{"compound": "bixbyite In2O3", "space_group": "#206", "system": "substitutional lithium impurity at the indium site, C2 In site, charge state +1, 1 unpaired electron, phonon scattering by free carriers neglected, 1e20 cm⁻³ defects, 300 K, relaxation-time approximation", "method": "PBEsol (partly with r2SCAN force constants) + T-matrix and Boltzmann transport", "remark": "the same calculation in r2SCAN missed its lab check on dopants that give free carriers; the defect's scattering is probably a little low; leaves out scattering by the defect's spin or reorientation", "vibrational frequency below which modes carry 50% of the phonon heat flux [THz]": 1.2, "phonon mean free path (MFP) at which cumulative κ reaches 50% of the total [nm]": 160}
{"compound": "c-BN", "system": "substitutional iron impurity at the boron site, 300 K, defect conc. 1E20/cm3, q = -2, 3 unpaired e⁻, relaxation-time approx., excl. free-carrier scattering", "method": "PBEsol (partly with r2SCAN force constants) + T-matrix and Boltzmann transport", "remark": "the same calculation in r2SCAN missed its lab check on dopants that give free carriers; the defect's scattering is probably a little low; leaves out scattering by the defect's spin or reorientation; from a small supercell, whose images affect the defect strongly", "vibrational frequency below which modes carry 50% of the phonon heat flux [THz]": 9.4, "phonon mean free path (MFP) at which cumulative κ reaches 50% of the total [nm]": 110}
{"compound": "zinc-blende InP", "system": "interstitial carbon, defect conc. 1E20/cm³, zero charge, 2 unpaired e⁻, temp. 300 K, relaxation-time approx.", "method": "HSE06 (partly with r2SCAN force constants) + T-matrix and Boltzmann transport", "remark": "the same calculation in r2SCAN missed its lab check; leaves out scattering by the defect's spin or reorientation; rough, as an atom is too loosely held to be harmonic", "vibrational frequency below which modes carry 50% of the phonon heat flux [THz]": 1.2, "phonon mean free path (MFP) at which cumulative κ reaches 50% of the total [nm]": 250}
{"compound": "corundum (Al2O3)", "system": "substitutional tantalum impurity at the aluminum site, defect conc. 1E20/cm³, zero charge, 2 unpaired e⁻, temp. 300 K, relaxation-time approx.", "method": "PBEsol (partly with r2SCAN force constants) + T-matrix and Boltzmann transport", "remark": "the same calculation in r2SCAN missed its lab check; leaves out scattering by the defect's spin or reorientation; may not be converged in the phonon mesh; sensitive to a small gap between the defect's levels", "vibrational frequency below which modes carry 50% of the phonon heat flux [THz]": 5.3, "phonon mean free path (MFP) at which cumulative κ reaches 50% of the total [nm]": 21}
{"compound": "B1 MgO", "system": "substitutional zirconium impurity at the magnesium site, charge state +1, 1 unpaired electron, free-carrier scattering neglected, defect concentration 1 × 10²⁰ cm⁻³, T = 300 K, RTA", "method": "r2SCAN + T-matrix and Boltzmann transport", "remark": "this method missed its lab check on dopants that give free carriers; the defect's scattering is probably a little low; leaves out scattering by the defect's spin or reorientation", "vibrational frequency below which modes carry 50% of the phonon heat flux [THz]": 6.0, "phonon mean free path (MFP) at which cumulative κ reaches 50% of the total [nm]": 23}
{"compound": "β-SiC", "system": "substitutional tin impurity at the carbon site, 300 K, defect conc. 1E20/cm3, q = +3, 3 unpaired e⁻, relaxation-time approx., excl. free-carrier scattering", "method": "PBEsol (partly with r2SCAN force constants) + T-matrix and Boltzmann transport", "remark": "the same calculation in r2SCAN missed its lab check on dopants that give free carriers; the defect's scattering is probably a little low; leaves out scattering by the defect's spin or reorientation; may not be converged in the phonon mesh; from a small supercell, whose images affect the defect strongly", "vibrational frequency below which modes carry 50% of the phonon heat flux [THz]": 4.5, "phonon mean free path (MFP) at which cumulative κ reaches 50% of the total [nm]": 170}
{"compound": "w-InN", "system": "substitutional titanium impurity at the indium site, BTE-RTA, T = 300 K, q = +1, n_def = 1e20 cm⁻³, carrier-phonon scattering not included", "method": "r2SCAN + T-matrix and Boltzmann transport", "remark": "this method missed its lab check on dopants that give free carriers; the defect's scattering is probably a little low", "vibrational frequency below which modes carry 50% of the phonon heat flux [THz]": 1.7, "phonon mean free path (MFP) at which cumulative κ reaches 50% of the total [nm]": 410}
{"compound": "α-Ga2O3", "system": "interstitial zinc, BTE-RTA, T = 300 K, q = +2, n_def = 1e20 cm⁻³, carrier-phonon scattering not included", "method": "HSE06 (partly with r2SCAN force constants) + T-matrix and Boltzmann transport", "remark": "the same calculation in r2SCAN missed its lab check on dopants that give free carriers; the defect's scattering is probably a little low", "vibrational frequency below which modes carry 50% of the phonon heat flux [THz]": 2.3, "phonon mean free path (MFP) at which cumulative κ reaches 50% of the total [nm]": 53}